Calculated properties

HLE16 gives CuBSe2 (Pna2_1) a directional harmonic mean hole mass ⟨1/mh*⟩⁻¹ of 0.510 mₑ.